{"formula": "α-cristobalite SiO2(101) with 4.9 Q³ silanols/nm²", "case": "surface O atom (bonded to Si, and to Sb of the adsorbate; 0.1 Å below the adsorbate-free surface's top heavy atom) beside reacted Sb(NMe2)3 (turned into C6H19N3Sb (with H from the slab, on O)), θ = 0.61 nm⁻²", "xc": "r²SCAN+rVV10", "remark": "other products may be lower", "O-Si bond distance [Å]": 1.58, "bond length between surface O and adsorbate Sb [Å]": 2.16}